DFT results

formula; symmetry; system; functional; remark; result
Ti₃Nb₂VN₆; Pmm2; Sb_{Nb} (site 1 of 2), site fraction 1/8; r²SCAN; -; average DOS within approximately ±0.4 eV of the Fermi level 0.446 states/eV per atom
NiIn3AuAg; I4/mmm; -; r²SCAN; doubtful: the cell and its end members may not have kept one structure; excess enthalpy over a mechanical mixture of P4/mmm NiAu₄Ag and P4/mmm NiIn₄Ag -22.01 meV/atom